compound & system & functional & remark & E$_{a}$ for diffusion (highest transition state on the easiest route through the glass vs. the most stable site) [eV] \\
\hline
TiSi$_{2}$O$_{6}$ glass & one He atom, at one cell's bottleneck, in a ring of 2 Ti, 4 Si and 6 O atoms, centred 2 Å from the nearest atom of the undisturbed glass, closest contact He to O 2.32 Å & rev-vdW-DF2 on r2SCAN+rVV10 geometries & not checked against measurements; a learned potential made the glass; counted from a lower form of the glass & 0.38 \\